First-principles data

La₂InGe₂ (P4/mbm), substitutional Ga on the In site (GaIn), 1 in 6 by r²SCAN+SOC => density of states within about 0.4 eV of the Fermi level 0.434 states/eV per atom
niobium diselenide (NbSe₂) (P6₃/mmc), substitutional Bi on the Nb site (BiNb) (site 2 of 2), 1 in 12 by vdW-DF3-opt2 => density of states within about 0.4 eV of the Fermi level 0.577 states/eV per atom
Hf₃Te₂ (I4/mmm), substitutional Au on the Hf site (AuHf) (13-fold site), 1 in 15 by LDA => density of states within about 0.4 eV of the Fermi level 0.556 states/eV per atom
Pt₅Cu₆Zn (Immm), (001) face, 11.4 Å film by HSE06 => density of states within about 0.2 eV of the Fermi level 0.360 states/eV per atom
HfTa₂Ge₂ (P4/mbm), (100) face, 10.4 Å film by r²SCAN+SOC => theoretical band gap 0.0 eV
K₂TlSbCl₆ (R3), substitutional Bi on the Sb site (BiSb), 1 in 4 by PBEsol => theoretical widest gap near the Fermi level 2.497 eV, theoretical gap between filled and empty levels 2.497 eV
SrLaIn (P6₃/mmc), neutral In on the Sr site (InSr), 36-atom cell by r2SCAN => mean outward shift of the defect site's first shell of neighbours -0.058 Å, largest shift of a host atom 0.242 Å
MnNi₂ (I4₁/amd) by MACE-MPA-0 (machine-learned potential) => elastic constant C44 117.0 GPa, Poisson's ratio (Hill average) 0.271, longitudinal speed of sound in a polycrystal 5.825 km/s, transverse speed of sound in a polycrystal 3.265 km/s, elastic Debye temperature 476.3 K
SrCuMnTe3 (P21/m), (010) surface, 8.3 Å film by HSE06 (remark: doubtful: it includes the strain energy of another functional's geometry) => surface energy 0.3 J/m²
Mn₃ZnC₂ (P6₃/mmc), substitutional Ni on the Mn site (NiMn) (3-fold site), 1 in 24 by r²SCAN+rVV10 (remark: doubtful: it includes the strain energy of another functional's geometry) => substitution energy 0.8 eV
enargite-type copper selenophosphate, substitutional Mn on the Cu site (MnCu) (site 2 of 2), 1 in 12 by HSE06 (remark: doubtful: it includes the strain energy of another functional's geometry) => substitution energy -0.1 eV
PtCu4 (I4/m), (001) surface, 3.7 Å film by SOGGA => density of states within about 0.2 eV of the Fermi level 0.373 states/eV per atom